Calculations on rhombohedral Y8Si3Te4Se (space group No. 166) with r²SCAN+rVV10 yield an imaginary dielectric function ε_2 (interband only) at 0.5 eV of 3.4, an imaginary dielectric function ε_2 (interband only) at 0.75 eV of 0.98, an imaginary dielectric function ε_2 (interband only) at 1 eV of 2.1, an imaginary dielectric function ε_2 (interband only) at 1.25 eV of 6.4, an imaginary dielectric function ε_2 (interband only) at 1.5 eV of 9.2 and an imaginary dielectric function ε_2 (interband only) at 2 eV of 10.
Calculations on monoclinic Sr2YZrAs4 (space group No. 10) with r²SCAN+rVV10 yield an imaginary dielectric function ε_2 (interband only) at 3 eV of 4.6 and an imaginary dielectric function ε_2 (interband only) at 5 eV of 8.9.